Q: What does ωB97X-D3(BJ) give for the exchange reaction AlHF2(g) + BH3(g) → AlH2F(g) + BH2F(g)?
A: The distance between the newly bonded Al and H atoms in the first product is 1.58 Å, the Mayer bond order between the newly bonded Al and H atoms in the first product is 0.96, the q_Hirshfeld(Al) in product 1 is 0.61 e, the length of the new boron–fluorine bond in the second reaction product is 1.32 Å, the B-F Mayer BO (bond formed, product 2) is 1.21 and the Hirshfeld atomic charge of B in the second reaction product is 0.26 e.